amorphous 65.8Al2O3-14.4La2O3-19.8TiO2 (mol%) by r²SCAN+rVV10 (remark: a learned potential made the glass; this method failed its lab check; its conductivities tend to be low) → thermal conductivity (Allen-Feldman, 300 K) 1.12 W m⁻¹ K⁻¹, α(300 K) 0.465 mm²/s